Simulation summary

* ScZrBi [I4/mmm], neutral Sc vacancy (V_Sc), supercell size: 30 atoms: BEEF-vdW near-Fermi-level density of states (DOS, window half-width ≈ 0.4 eV) 0.991 states/eV per atom
* ZrCoSi [P4/nmm], Al substituting for Si, 1 in 8: HSE06 near-Fermi-level density of states (DOS, window half-width ≈ 0.4 eV) 0.462 states/eV per atom